spinel CdAl2O4, pressure: 4 GPa
functional: r²SCAN
remark: doubtful
hole effective mass mh* harmonically averaged over directions: 0.787 m_e